Relaxed structures from a DFT study of the etch step Cl2(g) → Cl (on 1 Al) + Cl (on 1 O) (Cl2 breaking its Cl-Cl bond) on bare α-Al2O3(1-102)

They can include metastable forms, forms that only their symmetry keeps from distorting, and reference structures, such as a clean host or a free molecule. Many lattices were held, and may come from another functional. Learned potentials proposed many of the starting structures, and made any amorphous part.

A slab (60 Al, 2 Cl and 90 O atoms), relaxed in r2SCAN+rVV10 with the first 50 atoms held:
152
Lattice="10.7983 0 0 0.6738 11.2722 0 0 0 25" pbc="T T F"
O 1.942 0.214 6
O 6.597 0.615 6
O 8.556 2.468 6
O 2.412 2.869 6
O 4.371 4.723 6
O 9.026 5.123 6
O 10.985 6.977 6
O 4.841 7.378 6
O 6.8 9.231 6
O 0.657 9.632 6
Al 8.32 0.701 6.405
Al 1.066 1.7 6.405
Al 4.136 2.955 6.405
Al 7.68 3.955 6.405
Al 10.75 5.21 6.405
Al 3.495 6.209 6.405
Al 6.565 7.464 6.405
Al 10.109 8.464 6.405
Al 2.38 9.719 6.405
Al 5.924 10.718 6.405
O 10.227 0.906 6.92
O 4.373 1.151 6.92
O 6.042 3.16 6.92
O 10.987 3.405 6.92
O 1.858 5.415 6.92
O 6.802 5.66 6.92
O 8.472 7.669 6.92
O 2.617 7.914 6.92
O 4.287 9.924 6.92
O 9.231 10.169 6.92
Al 2.884 0.315 7.686
Al 6.163 1.457 7.686
Al 9.498 2.569 7.686
Al 1.979 3.712 7.686
Al 5.314 4.824 7.686
Al 8.592 5.966 7.686
Al 1.129 7.078 7.686
Al 4.408 8.221 7.686
Al 7.743 9.333 7.686
Al 11.021 10.475 7.686
O 7.975 1.323 8.135
O 1.775 1.754 8.135
O 3.791 3.577 8.135
O 8.389 4.008 8.135
O 10.404 5.831 8.135
O 4.204 6.263 8.135
O 6.22 8.086 8.135
O 10.818 8.517 8.135
O 2.035 10.34 8.135
O 6.633 10.772 8.135
O 5.487 1.723 9.409
O 10.094 2.151 9.413
O 1.302 3.978 9.413
O 5.91 4.408 9.408
O 7.917 6.235 9.411
O 1.724 6.66 9.412
O 3.73 8.487 9.413
O 8.339 8.916 9.412
O 10.344 10.743 9.413
O 4.151 11.169 9.412
Al 8.593 0.928 9.805
Al 1.106 2.051 9.804
Al 4.41 3.179 9.8
Al 7.72 4.306 9.803
Al 11.022 5.435 9.804
Al 3.534 6.562 9.803
Al 6.838 7.693 9.804
Al 10.149 8.817 9.805
Al 2.651 9.946 9.805
Al 5.963 11.072 9.804
O 7.096 0.097 10.498
O 1.232 0.344 10.497
O 2.911 2.35 10.497
O 7.848 2.599 10.497
O 9.525 4.603 10.496
O 3.664 4.854 10.495
O 5.339 6.859 10.497
O 10.279 7.107 10.496
O 1.154 9.113 10.497
O 6.093 9.362 10.495
Al 3.039 0.64 11.188
Al 6.354 1.763 11.193
Al 9.653 2.892 11.19
Al 2.167 4.02 11.188
Al 5.468 5.151 11.18
Al 8.78 6.277 11.184
Al 1.284 7.405 11.188
Al 4.595 8.531 11.187
Al 7.898 9.661 11.188
Al 11.205 10.787 11.191
O 4.85 0.541 11.573
O 9.451 0.971 11.586
O 0.667 2.798 11.583
O 5.273 3.225 11.56
O 7.278 5.056 11.573
O 1.09 5.477 11.582
O 3.094 7.306 11.582
O 7.702 7.735 11.577
O 9.708 9.56 11.581
O 3.514 9.986 11.581
O 2.36 0.937 12.854
O 6.952 1.382 12.873
O 8.986 3.194 12.857
O 2.792 3.628 12.861
O 4.784 5.437 12.86
O 9.4 5.879 12.851
O 0.62 7.7 12.86
O 5.212 8.131 12.856
O 7.228 9.959 12.857
O 1.024 10.387 12.859
Al 5.454 0.143 13.307
Al 8.753 1.246 13.319
Al 1.253 2.371 13.308
Al 4.609 3.477 13.271
Al 7.882 4.631 13.293
Al 0.412 5.745 13.306
Al 3.69 6.89 13.306
Al 7.029 8.012 13.303
Al 10.304 9.145 13.308
Al 2.837 10.254 13.308
O 4.698 1.785 14.028
O 6.379 3.814 14.028
O 10.564 1.546 14.08
O 0.535 4.04 14.074
O 2.212 6.04 14.083
O 7.155 6.305 14.057
O 8.816 8.309 14.071
O 2.964 8.546 14.077
O 4.628 10.561 14.068
O 9.571 10.809 14.078
Al 3.081 0.988 14.578
Al 9.687 3.247 14.589
Al 2.43 4.237 14.579
Al 5.539 5.509 14.559
Al 9.052 6.505 14.578
Al 1.323 7.758 14.588
Al 4.869 8.756 14.583
Al 7.932 10.019 14.589
Al 0.676 11.015 14.585
Al 6.59 2.016 14.667
O 6.374 0.226 14.993
O 8.337 2.089 14.994
O 2.21 2.479 14.994
O 4.184 4.312 15.019
O 8.812 4.739 14.983
O 10.777 6.585 14.987
O 4.64 6.976 14.984
O 6.591 8.841 14.989
O 11.245 9.244 14.991
O 2.403 11.098 14.988
Cl 5.318 2.986 16.729
Cl 6.331 1.931 18.186

A slab (60 Al, 2 Cl and 90 O atoms), relaxed in r2SCAN+rVV10 with the first 50 atoms held:
152
Lattice="10.7983 0 0 0.6738 11.2722 0 0 0 25" pbc="T T F"
O 1.942 0.214 6
O 6.597 0.615 6
O 8.556 2.468 6
O 2.412 2.869 6
O 4.371 4.723 6
O 9.026 5.123 6
O 10.985 6.977 6
O 4.841 7.378 6
O 6.8 9.231 6
O 0.657 9.632 6
Al 8.32 0.701 6.405
Al 1.066 1.7 6.405
Al 4.136 2.955 6.405
Al 7.68 3.955 6.405
Al 10.75 5.21 6.405
Al 3.495 6.209 6.405
Al 6.565 7.464 6.405
Al 10.109 8.464 6.405
Al 2.38 9.719 6.405
Al 5.924 10.718 6.405
O 10.227 0.906 6.92
O 4.373 1.151 6.92
O 6.042 3.16 6.92
O 10.987 3.405 6.92
O 1.858 5.415 6.92
O 6.802 5.66 6.92
O 8.472 7.669 6.92
O 2.617 7.914 6.92
O 4.287 9.924 6.92
O 9.231 10.169 6.92
Al 2.884 0.315 7.686
Al 6.163 1.457 7.686
Al 9.498 2.569 7.686
Al 1.979 3.712 7.686
Al 5.314 4.824 7.686
Al 8.592 5.966 7.686
Al 1.129 7.078 7.686
Al 4.408 8.221 7.686
Al 7.743 9.333 7.686
Al 11.021 10.475 7.686
O 7.975 1.323 8.135
O 1.775 1.754 8.135
O 3.791 3.577 8.135
O 8.389 4.008 8.135
O 10.404 5.831 8.135
O 4.204 6.263 8.135
O 6.22 8.086 8.135
O 10.818 8.517 8.135
O 2.035 10.34 8.135
O 6.633 10.772 8.135
O 5.486 1.723 9.407
O 10.098 2.155 9.414
O 1.304 3.977 9.417
O 5.907 4.409 9.409
O 7.912 6.233 9.414
O 1.726 6.658 9.412
O 3.73 8.484 9.413
O 8.337 8.917 9.408
O 10.344 10.745 9.41
O 4.151 11.172 9.41
Al 8.598 0.93 9.803
Al 1.111 2.049 9.807
Al 4.408 3.176 9.794
Al 7.718 4.302 9.803
Al 11.023 5.435 9.804
Al 3.534 6.563 9.805
Al 6.833 7.695 9.805
Al 10.149 8.82 9.803
Al 2.654 9.949 9.809
Al 5.955 11.07 9.802
O 7.096 0.098 10.491
O 1.23 0.344 10.488
O 2.916 2.354 10.504
O 7.849 2.599 10.491
O 9.522 4.605 10.498
O 3.665 4.852 10.509
O 5.336 6.856 10.508
O 10.28 7.108 10.493
O 1.153 9.114 10.492
O 6.087 9.362 10.494
Al 3.037 0.637 11.205
Al 6.361 1.748 11.18
Al 9.664 2.893 11.192
Al 2.161 4.011 11.201
Al 5.459 5.153 11.184
Al 8.777 6.284 11.175
Al 1.288 7.411 11.181
Al 4.586 8.539 11.196
Al 7.895 9.667 11.181
Al 11.21 10.788 11.191
O 5.286 3.222 11.548
O 4.852 0.551 11.58
O 9.452 0.976 11.581
O 0.681 2.791 11.599
O 7.264 5.053 11.585
O 1.091 5.476 11.58
O 3.093 7.301 11.584
O 7.698 7.739 11.568
O 9.704 9.562 11.571
O 3.513 9.987 11.578
O 9.394 5.888 12.841
O 7.215 9.965 12.845
O 2.378 0.916 12.855
O 6.951 1.41 12.86
O 8.973 3.201 12.851
O 2.816 3.637 12.886
O 4.755 5.401 12.909
O 0.621 7.696 12.853
O 5.203 8.116 12.862
O 1.014 10.387 12.854
Al 4.614 3.421 13.212
Al 5.4 0.139 13.33
Al 8.751 1.25 13.309
Al 1.295 2.272 13.328
Al 7.888 4.637 13.293
Al 0.395 5.771 13.285
Al 3.678 6.917 13.319
Al 7.025 8.042 13.286
Al 10.308 9.15 13.292
Al 2.86 10.339 13.338
O 7.174 6.328 14.029
O 8.819 8.316 14.048
O 10.547 1.554 14.08
O 4.717 1.832 14.1
O 6.328 3.85 14.099
O 0.508 4.057 14.051
O 2.212 6.035 14.084
O 2.956 8.552 14.089
O 4.62 10.542 14.075
O 9.563 10.818 14.063
Al 2.29 4.238 14.545
Al 5.605 5.581 14.524
Al 6.588 1.99 14.625
Al 9.684 3.25 14.579
Al 9.056 6.523 14.568
Al 1.318 7.779 14.59
Al 4.866 8.78 14.611
Al 7.935 10.02 14.576
Al 11.443 11.008 14.583
O 6.391 0.224 14.96
Al 3.122 0.946 15.025
O 8.319 2.108 14.988
O 2.19 2.509 15.006
O 8.804 4.75 14.97
O 10.779 6.589 14.978
O 4.651 6.981 14.994
O 6.602 8.833 14.976
O 11.212 9.241 14.983
O 2.344 11.108 14.981
O 4.095 4.436 15.161
Cl 4.567 3.697 16.617
Cl 3.893 0.532 17.014

A slab (60 Al, 2 Cl and 90 O atoms), relaxed in r2SCAN+rVV10 with the first 50 atoms held:
152
Lattice="10.7983 0 0 0.6738 11.2722 0 0 0 25" pbc="T T F"
O 1.942 0.214 6
O 6.597 0.615 6
O 8.556 2.468 6
O 2.412 2.869 6
O 4.371 4.723 6
O 9.026 5.123 6
O 10.985 6.977 6
O 4.841 7.378 6
O 6.8 9.231 6
O 0.657 9.632 6
Al 8.32 0.701 6.405
Al 1.066 1.7 6.405
Al 4.136 2.955 6.405
Al 7.68 3.955 6.405
Al 10.75 5.21 6.405
Al 3.495 6.209 6.405
Al 6.565 7.464 6.405
Al 10.109 8.464 6.405
Al 2.38 9.719 6.405
Al 5.924 10.718 6.405
O 10.227 0.906 6.92
O 4.373 1.151 6.92
O 6.042 3.16 6.92
O 10.987 3.405 6.92
O 1.858 5.415 6.92
O 6.802 5.66 6.92
O 8.472 7.669 6.92
O 2.617 7.914 6.92
O 4.287 9.924 6.92
O 9.231 10.169 6.92
Al 2.884 0.315 7.686
Al 6.163 1.457 7.686
Al 9.498 2.569 7.686
Al 1.979 3.712 7.686
Al 5.314 4.824 7.686
Al 8.592 5.966 7.686
Al 1.129 7.078 7.686
Al 4.408 8.221 7.686
Al 7.743 9.333 7.686
Al 11.021 10.475 7.686
O 7.975 1.323 8.135
O 1.775 1.754 8.135
O 3.791 3.577 8.135
O 8.389 4.008 8.135
O 10.404 5.831 8.135
O 4.204 6.263 8.135
O 6.22 8.086 8.135
O 10.818 8.517 8.135
O 2.035 10.34 8.135
O 6.633 10.772 8.135
O 5.486 1.724 9.413
O 10.094 2.154 9.408
O 1.303 3.981 9.411
O 5.909 4.405 9.412
O 7.915 6.233 9.413
O 1.725 6.662 9.412
O 3.731 8.488 9.413
O 8.336 8.914 9.412
O 10.346 10.741 9.409
O 4.154 11.168 9.413
Al 8.595 0.924 9.8
Al 1.106 2.052 9.803
Al 4.408 3.181 9.804
Al 7.718 4.308 9.803
Al 11.023 5.438 9.804
Al 3.535 6.562 9.805
Al 6.835 7.691 9.805
Al 10.148 8.818 9.804
Al 2.653 9.946 9.805
Al 5.964 11.069 9.804
O 7.095 0.096 10.497
O 1.234 0.344 10.497
O 2.911 2.349 10.495
O 7.848 2.599 10.495
O 9.524 4.605 10.497
O 3.665 4.853 10.496
O 5.339 6.859 10.497
O 10.277 7.108 10.495
O 1.156 9.115 10.498
O 6.09 9.362 10.496
Al 3.039 0.638 11.19
Al 6.351 1.765 11.188
Al 9.653 2.897 11.181
Al 2.166 4.023 11.184
Al 5.469 5.15 11.188
Al 8.779 6.277 11.187
Al 1.284 7.407 11.188
Al 4.591 8.533 11.191
Al 7.898 9.658 11.188
Al 11.213 10.781 11.193
O 4.852 0.544 11.583
O 9.458 0.971 11.56
O 0.665 2.801 11.573
O 5.275 3.223 11.582
O 7.278 5.051 11.581
O 1.089 5.481 11.577
O 3.094 7.306 11.581
O 7.698 7.732 11.581
O 9.708 9.559 11.573
O 3.511 9.989 11.586
O 2.372 0.94 12.857
O 6.977 1.374 12.861
O 8.969 3.183 12.86
O 2.787 3.625 12.851
O 4.804 5.446 12.86
O 9.396 5.877 12.856
O 0.615 7.705 12.857
O 5.208 8.133 12.858
O 7.219 9.955 12.854
O 1.012 10.4 12.873
Al 5.437 0.116 13.308
Al 8.793 1.223 13.271
Al 1.268 2.377 13.293
Al 4.596 3.49 13.306
Al 7.874 4.635 13.306
Al 0.415 5.758 13.303
Al 3.689 6.89 13.308
Al 7.021 8 13.308
Al 10.313 9.161 13.308
Al 2.812 10.264 13.319
O 10.564 1.56 14.028
O 9.557 10.803 14.029
O 4.72 1.785 14.073
O 6.396 3.786 14.082
O 0.541 4.05 14.057
O 2.202 6.054 14.07
O 7.148 6.292 14.077
O 8.813 8.307 14.068
O 2.957 8.555 14.078
O 4.624 10.564 14.079
Al 3.073 0.992 14.589
Al 6.614 1.983 14.579
Al 9.724 3.255 14.559
Al 2.438 4.25 14.578
Al 5.507 5.504 14.588
Al 9.053 6.502 14.583
Al 1.318 7.765 14.59
Al 4.861 8.76 14.585
Al 7.939 10.006 14.577
Al 11.448 11.034 14.668
O 6.394 0.225 14.993
O 8.368 2.057 15.019
O 2.199 2.484 14.983
O 4.164 4.331 14.987
O 8.824 4.723 14.984
O 10.775 6.586 14.989
O 4.631 6.99 14.991
O 6.587 8.844 14.987
O 11.232 9.244 14.994
O 2.397 11.106 14.994
Cl 9.506 0.737 16.734
Cl 11.2 10.974 18.2

A slab (60 Al, 2 Cl and 90 O atoms), relaxed in r2SCAN+rVV10 with the first 50 atoms held:
152
Lattice="10.7983 0 0 0.6738 11.2722 0 0 0 25" pbc="T T F"
O 1.942 0.214 6
O 6.597 0.615 6
O 8.556 2.468 6
O 2.412 2.869 6
O 4.371 4.723 6
O 9.026 5.123 6
O 10.985 6.977 6
O 4.841 7.378 6
O 6.8 9.231 6
O 0.657 9.632 6
Al 8.32 0.701 6.405
Al 1.066 1.7 6.405
Al 4.136 2.955 6.405
Al 7.68 3.955 6.405
Al 10.75 5.21 6.405
Al 3.495 6.209 6.405
Al 6.565 7.464 6.405
Al 10.109 8.464 6.405
Al 2.38 9.719 6.405
Al 5.924 10.718 6.405
O 10.227 0.906 6.92
O 4.373 1.151 6.92
O 6.042 3.16 6.92
O 10.987 3.405 6.92
O 1.858 5.415 6.92
O 6.802 5.66 6.92
O 8.472 7.669 6.92
O 2.617 7.914 6.92
O 4.287 9.924 6.92
O 9.231 10.169 6.92
Al 2.884 0.315 7.686
Al 6.163 1.457 7.686
Al 9.498 2.569 7.686
Al 1.979 3.712 7.686
Al 5.314 4.824 7.686
Al 8.592 5.966 7.686
Al 1.129 7.078 7.686
Al 4.408 8.221 7.686
Al 7.743 9.333 7.686
Al 11.021 10.475 7.686
O 7.975 1.323 8.135
O 1.775 1.754 8.135
O 3.791 3.577 8.135
O 8.389 4.008 8.135
O 10.404 5.831 8.135
O 4.204 6.263 8.135
O 6.22 8.086 8.135
O 10.818 8.517 8.135
O 2.035 10.34 8.135
O 6.633 10.772 8.135
O 5.486 1.725 9.411
O 10.095 2.152 9.412
O 1.302 3.978 9.413
O 5.909 4.407 9.411
O 7.915 6.233 9.412
O 1.725 6.66 9.412
O 3.731 8.488 9.413
O 8.338 8.914 9.411
O 10.345 10.743 9.411
O 4.152 11.169 9.412
Al 8.593 0.928 9.803
Al 1.107 2.052 9.804
Al 4.408 3.182 9.804
Al 7.719 4.306 9.804
Al 11.022 5.436 9.804
Al 3.536 6.561 9.804
Al 6.836 7.69 9.804
Al 10.148 8.815 9.803
Al 2.654 9.947 9.805
Al 5.962 11.07 9.803
O 7.095 0.095 10.494
O 1.235 0.345 10.498
O 2.911 2.35 10.498
O 7.849 2.599 10.495
O 9.524 4.604 10.495
O 3.663 4.853 10.497
O 5.339 6.859 10.497
O 10.278 7.107 10.495
O 1.155 9.113 10.494
O 6.092 9.362 10.496
Al 3.039 0.643 11.195
Al 6.35 1.767 11.185
Al 9.656 2.896 11.186
Al 2.165 4.02 11.189
Al 5.468 5.15 11.188
Al 8.779 6.275 11.186
Al 1.286 7.405 11.185
Al 4.594 8.531 11.19
Al 7.896 9.659 11.185
Al 11.208 10.784 11.184
O 4.851 0.543 11.576
O 9.457 0.97 11.578
O 0.668 2.796 11.582
O 5.273 3.226 11.578
O 7.279 5.052 11.58
O 1.088 5.478 11.579
O 3.095 7.308 11.581
O 7.7 7.732 11.578
O 9.706 9.56 11.576
O 3.516 9.989 11.581
O 2.379 0.939 12.87
O 6.971 1.371 12.852
O 8.984 3.194 12.854
O 2.784 3.624 12.859
O 4.797 5.449 12.859
O 9.397 5.879 12.854
O 0.615 7.7 12.854
O 5.21 8.134 12.861
O 7.224 9.958 12.853
O 1.024 10.386 12.851
Al 5.44 0.128 13.302
Al 8.78 1.241 13.302
Al 1.27 2.371 13.309
Al 4.596 3.489 13.304
Al 7.876 4.634 13.304
Al 0.412 5.747 13.304
Al 3.693 6.895 13.308
Al 7.023 8 13.304
Al 10.304 9.14 13.299
Al 2.839 10.264 13.31
O 10.569 1.546 14.07
O 4.724 1.791 14.055
O 6.385 3.802 14.07
O 0.536 4.043 14.071
O 2.203 6.055 14.071
O 7.148 6.297 14.071
O 8.815 8.307 14.063
O 2.962 8.553 14.075
O 4.63 10.56 14.069
O 9.575 10.808 14.066
Al 3.092 0.982 14.633
Al 6.62 1.994 14.574
Al 9.696 3.248 14.579
Al 2.438 4.254 14.579
Al 5.51 5.503 14.581
Al 9.052 6.504 14.578
Al 1.324 7.76 14.58
Al 4.866 8.765 14.594
Al 7.939 10.013 14.573
Al 0.673 11.008 14.574
O 6.388 0.226 14.987
O 8.344 2.082 14.987
O 2.206 2.488 15.002
O 4.162 4.333 14.996
O 8.819 4.736 14.989
O 10.776 6.589 14.989
O 4.637 6.992 14.998
O 6.598 8.839 14.987
O 11.237 9.241 14.986
O 2.389 11.09 14.98
Cl 3.769 0.917 17.064
Cl 4.973 10.299 17.434

A slab (60 Al, 2 Cl and 90 O atoms), relaxed in r2SCAN+rVV10 with the first 50 atoms held:
152
Lattice="10.7983 0 0 0.6738 11.2722 0 0 0 25" pbc="T T F"
O 1.942 0.214 6
O 6.597 0.615 6
O 8.556 2.468 6
O 2.412 2.869 6
O 4.371 4.723 6
O 9.026 5.123 6
O 10.985 6.977 6
O 4.841 7.378 6
O 6.8 9.231 6
O 0.657 9.632 6
Al 8.32 0.701 6.405
Al 1.066 1.7 6.405
Al 4.136 2.955 6.405
Al 7.68 3.955 6.405
Al 10.75 5.21 6.405
Al 3.495 6.209 6.405
Al 6.565 7.464 6.405
Al 10.109 8.464 6.405
Al 2.38 9.719 6.405
Al 5.924 10.718 6.405
O 10.227 0.906 6.92
O 4.373 1.151 6.92
O 6.042 3.16 6.92
O 10.987 3.405 6.92
O 1.858 5.415 6.92
O 6.802 5.66 6.92
O 8.472 7.669 6.92
O 2.617 7.914 6.92
O 4.287 9.924 6.92
O 9.231 10.169 6.92
Al 2.884 0.315 7.686
Al 6.163 1.457 7.686
Al 9.498 2.569 7.686
Al 1.979 3.712 7.686
Al 5.314 4.824 7.686
Al 8.592 5.966 7.686
Al 1.129 7.078 7.686
Al 4.408 8.221 7.686
Al 7.743 9.333 7.686
Al 11.021 10.475 7.686
O 7.975 1.323 8.135
O 1.775 1.754 8.135
O 3.791 3.577 8.135
O 8.389 4.008 8.135
O 10.404 5.831 8.135
O 4.204 6.263 8.135
O 6.22 8.086 8.135
O 10.818 8.517 8.135
O 2.035 10.34 8.135
O 6.633 10.772 8.135
O 5.487 1.725 9.411
O 10.095 2.152 9.412
O 1.302 3.978 9.413
O 5.909 4.407 9.412
O 7.915 6.233 9.412
O 1.725 6.66 9.412
O 3.731 8.488 9.413
O 8.337 8.914 9.411
O 10.345 10.743 9.411
O 4.152 11.17 9.412
Al 8.593 0.928 9.803
Al 1.107 2.052 9.804
Al 4.408 3.182 9.804
Al 7.719 4.306 9.804
Al 11.022 5.436 9.804
Al 3.535 6.561 9.804
Al 6.836 7.69 9.804
Al 10.148 8.815 9.803
Al 2.654 9.947 9.804
Al 5.962 11.07 9.803
O 7.095 0.095 10.493
O 1.235 0.345 10.498
O 2.911 2.35 10.498
O 7.849 2.599 10.495
O 9.524 4.604 10.495
O 3.663 4.853 10.498
O 5.339 6.859 10.497
O 10.278 7.107 10.495
O 1.155 9.113 10.493
O 6.092 9.361 10.496
Al 3.039 0.642 11.194
Al 6.351 1.766 11.184
Al 9.656 2.896 11.186
Al 2.165 4.02 11.189
Al 5.468 5.15 11.188
Al 8.779 6.275 11.186
Al 1.285 7.405 11.185
Al 4.594 8.531 11.19
Al 7.896 9.659 11.184
Al 11.208 10.784 11.183
O 4.85 0.543 11.575
O 9.457 0.97 11.578
O 0.668 2.796 11.582
O 5.274 3.226 11.578
O 7.278 5.052 11.58
O 1.089 5.478 11.58
O 3.094 7.308 11.581
O 7.7 7.732 11.579
O 9.706 9.559 11.576
O 3.516 9.989 11.58
O 2.378 0.939 12.87
O 6.97 1.37 12.852
O 8.984 3.194 12.854
O 2.784 3.624 12.86
O 4.797 5.449 12.86
O 9.397 5.878 12.854
O 0.615 7.7 12.854
O 5.21 8.134 12.861
O 7.224 9.958 12.853
O 1.023 10.385 12.85
Al 5.439 0.128 13.301
Al 8.78 1.24 13.302
Al 1.27 2.371 13.309
Al 4.597 3.489 13.304
Al 7.876 4.634 13.304
Al 0.412 5.747 13.305
Al 3.693 6.896 13.308
Al 7.023 8 13.304
Al 10.305 9.14 13.298
Al 2.839 10.264 13.308
O 10.569 1.546 14.07
O 4.724 1.791 14.056
O 6.385 3.801 14.071
O 0.536 4.043 14.072
O 2.203 6.055 14.072
O 7.148 6.297 14.071
O 8.815 8.307 14.063
O 2.962 8.553 14.075
O 4.63 10.56 14.068
O 9.575 10.808 14.065
Al 3.092 0.981 14.633
Al 6.62 1.994 14.575
Al 9.696 3.248 14.579
Al 2.438 4.254 14.579
Al 5.51 5.504 14.582
Al 9.052 6.503 14.578
Al 1.324 7.76 14.58
Al 4.866 8.766 14.595
Al 7.94 10.013 14.572
Al 0.673 11.008 14.573
O 6.388 0.225 14.988
O 8.344 2.081 14.987
O 2.206 2.487 15.002
O 4.163 4.333 14.997
O 8.819 4.735 14.989
O 10.776 6.589 14.989
O 4.637 6.992 14.999
O 6.599 8.838 14.986
O 11.237 9.241 14.986
O 2.389 11.089 14.979
Cl 3.774 0.884 17.061
Cl 4.926 10.248 17.408
